Simulation summary

1. CuAu-type In0.5Ga0.5As, As on the In site (AsIn), ordered alloy, ground-state structure in each charge state: HSE06 (remark: not checked against measurements) ΔE^f (q = +2, EF = Ev, hydrostatic, ΔV/V0 = -1.5%) -16 meV, ΔE^f (q = +2, EF = Ev, hydrostatic, ΔV/V0 = +1.5%) 13 meV, change in defect formation energy at -2% biaxial strain in the (001) plane for charge state +2, with the Fermi level at the VBM 160 meV, change in defect formation energy at +2% biaxial strain in the (001) plane for charge state +2, with the Fermi level at the VBM -72 meV, change in defect formation energy at -1% strain under uniaxial stress along [100] of the tetragonal cell for charge state +2, Fermi level at the VBM 115 meV, change in defect formation energy at +1% strain under uniaxial stress along [100] of the tetragonal cell for charge state +2, Fermi level at the VBM 34 meV
2. 4H-SiC (P63mc), B on C's site next to N on C's site, 4H polytype, charge +1, spin 1/2, on the hexagonal site of C and the quasi-cubic site of C, about C1 symmetry, nucleus: C with 4 Si at 1.89 to 1.91 Å, 3.07 Å from the atom with the most spin: HSE06 isotropic ¹³C hyperfine coupling constant 15.9 MHz, dipolar ¹³C hyperfine coupling constant T (A∥ = a_iso + 2T) 11.1 MHz, Voronoi spin population of the atom 0.101 electrons, net s-electron spin within the atom's projector augmented-wave sphere 0.004 electrons, Np↑ − Np↓ in the atom's PAW sphere 0.061 electrons
3. protolytic elimination of HCl from ZrCl4 + HI to form ZrCl3I in the gas phase: transition-state theory with Eckart tunneling on PBE0-D3(BJ)//ωB97X-D3(BJ) (remark: the same calculation in ωB97M-V missed its lab check on rates) log10 of the high-pressure-limit rate constant (cm³ molecule⁻¹ s⁻¹) at 100 °C -16.1, log10 of the high-pressure-limit rate constant (cm³ molecule⁻¹ s⁻¹) at 200 °C -15.4, log10 of the high-pressure-limit rate constant (cm³ molecule⁻¹ s⁻¹) at 300 °C -14.8, log10 of the high-pressure-limit rate constant (cm³ molecule⁻¹ s⁻¹) at 400 °C -14.4
4. non-crystalline HfO2 with 6.7 surface OH groups per square nanometer, reaction O-H* + Hf(NMe2)4 → O-Hf(NMe2)3* + HNMe2 (Hf(NMe2)4 = tetrakis(dimethylamido)hafnium), in-plane cell area 1.19 nm²: r2SCAN+rVV10 (remark: not checked against measurements; one patch of a glass that a learned potential made) reaction energy from the separated reactants to the adsorbed products -3.16 eV, reaction energy between isolated reactants and isolated products -2.08 eV, energy cost of desorbing the volatile by-product 1.08 eV
5. periodic stack of TiO2 and SnO2 (110) layers sharing one rutile lattice, 3 and 1 cation planes in turn, stress-free, space group P1, the ideal rutile cell's axes a ≤ b, single domain at 0 K and fixed strain: PBEsol (remark: the same calculation in r2SCAN+rVV10 missed its lab check; the rutile cell can't hold a distortion that may lower it; the cell is polar, so this may be a frozen ferroelectric's response; undoped rutile TiO2 comes out much too soft) mean static dielectric constant ε0 139, static k value (out of plane) 47.7, a-axis static dielectric constant 45.9, static dielectric tensor component εbb 44.2, total (ionic + electronic) dielectric constant in the c direction 326
6. (010) 180° DW in polar Pca21-phase Hf0.75Zr0.25O2, with the tetragonal pattern reversed and the polar layers in register, which is locally Pbca, cations ordered with one Zr in each 12-atom cell: HSE06 on r2SCAN+rVV10 geometries (remark: not checked against measurements) calculated VBM–CBM gap (of a single domain, on the supercell's k-mesh) 5.82 eV, calculated VBM–CBM gap (with the walls, on the supercell's k-mesh) 5.77 eV, ΔE_VBM relative to a single domain -0.01 eV, Ec − Ec(single domain) -0.05 eV
7. electron-impact ion-pair formation from gas-phase GeOBr2 giving rearranged GeOBr⁺ and Br⁻: B2GP-PLYP-D3(BJ)//ωB97X-D3(BJ) (remark: not checked against measurements) thermodynamic energy threshold E_thr at 0 K 8.47 eV
8. GeCl(NH2)⁻(g) → Ge(NH2)⁻(g) + Cl(g): ωB97M-V//ωB97X-D3(BJ) (remark: not checked against measurements) dissociation energy (T = 0 K) 4.54 eV
9. V_O–H complex near the a-SiO2/a-InGaZnO4 interface, model 2, 1.7 Å deep in a-SiO2, measured from interface 1: TASK (remark: one site in one model; a metastable level in HSE06; the passivant doesn't stay bonded at the defect; includes a wider rearrangement of the stack; an unsure charge correction; the same calculation in HSE06 missed its lab check) +3/+2 CTL referenced to the VBM of amorphous InGaZnO4 2.35 eV
10. pristine Mo(110), reaction MoCp2H2 → C10H11Mo* + H* (by C-H scission; MoCp2H2 = bis(cyclopentadienyl)dihydridomolybdenum) at a full inhibitor layer of butanethiol (bound by BuSH → C4H9S* + ½ H2; 5.9 per nm²), less one molecule per cell,, 1.54 nm² supercell, gas pressure 10 Pa: transition-state theory on rev-vdW-DF2//r2SCAN+rVV10 (remark: not checked against measurements; assumes that the H is carried off; from a constrained structure, not a true saddle; the inhibitors move aside, over an unknown barrier; the top may be a constrained point on the way into the layer; with estimated vibrations) log10 of the net rate per site in s⁻¹ at 150 °C, for this reaction in the absence of competing ones -12.1, log10 of the net rate per site in s⁻¹ at 250 °C, for this reaction in the absence of competing ones -10.0, log10 of the net rate per site in s⁻¹ at 350 °C, for this reaction in the absence of competing ones -8.5
11. the reaction 2 Ni(CH2CHCH2)2(g) + 3 Al(CH3)3(g) → Ni2Al3(s) + 21/2 C2H2(g) + 13 H2(g): rev-vdW-DF2 (remark: this method missed its lab check, putting depositions too far uphill) electronic reaction energy ΔEr 23.51 eV, ΔG at 200 °C with each gas at 1 bar 9.62 eV, ΔG at 300 °C with each gas at 1 bar 7.32 eV, ΔG at 400 °C with each gas at 1 bar 4.98 eV
12. Y3ReB7 (Cmcm), r2SCAN structure, axes a < c < b: r2SCAN + Boltzmann transport with a constant relaxation time (remark: this method missed its lab check on Hall coefficients for a constant mean free path; the mean Hall coefficient's sign depends on the scattering that is assumed) ordinary Hall effect (OHE) coefficient in a weak a-axis magnetic field at 295 K (negative for electrons) -10.7 ×10⁻¹⁰ m³/C, ordinary Hall effect (OHE) coefficient in a weak b-axis magnetic field at 295 K (negative for electrons) -5.37 ×10⁻¹⁰ m³/C, ordinary Hall resistivity per unit field ρH/B at 295 K for weak B along c (negative for electron-like conduction) 6.28 ×10⁻¹⁰ m³/C, ordinary Hall coefficient R0 in the weak-field limit at 295 K, averaged over directions (negative for electron-like carriers) -3.27 ×10⁻¹⁰ m³/C
13. Σ41 (540)[001] symmetric tilt grain boundary in fcc Cu: r2SCAN (remark: a lower structure may exist; may depend on the cell's size) largest interstitial void radius, measured to the nearest nucleus 2.03 Å
14. oxygen vacancy near the interface between a HfO2/SiO2 stack and Si0.75Ge0.25(001) strained to the silicon lattice, 2.2 Å into the amorphous SiO2 from interface 1, the upper (001) face of Si0.75Ge0.25 against SiO2, at a site bonded to 2 Si: TASK (remark: one site in one model; not converged with the cell's size; the same calculation in HSE06 missed its lab check) effective U for charge state +1 1.04 eV
15. polar orthorhombic (Pca21) ZrO2 with Sc on 6.25% of the cation sites and compensating vacancies on 1.56% of the O sites, (111) layer biaxially strained by +3%, one Zr30Sc2O63 quasirandom cell, no configurational averaging: LDA (remark: not checked against measurements; the polar phase is strongly distorted) lattice constant a 5.253 Å, lattice constant b 5.073 Å, cell parameter c 5.090 Å
16. monoclinic Ga2O3, substitutional As impurity at the O site (AsO), on O bonded to 3 Ga at 1.87 Å on average, magnetization 1 μB per cell at charge +2 and 0 μB per cell at charge +1, not the lowest-energy form at charge +2: HSE06 (remark: one charge is never the lowest (negative U); the carrier changes its orbital on the way; the host also self-traps holes; such barriers missed their lab check, and real ones can be far lower) non-radiative hole-capture barrier by Marcus theory, starting from charge state +1 0.00 eV